DFT results

Compound; System; Theory; Remark; Intensity-weighted mean harmonic frequency [cm^-1]; Harmonic vibrational frequency upon H-to-D isotopic substitution [cm^-1]
otherwise H-covered Si(001)-2×1; band of the bend of GeH bonded to Ge and two Si (2 modes per cell) at the reacting site after the step Ge2H6(g) → Ge2H5* + H* (at the two atoms of one dimer (bare Ge and bare Ge)), 2.4 nm² cell; r2SCAN+rVV10; the product may have lower forms; 566; 404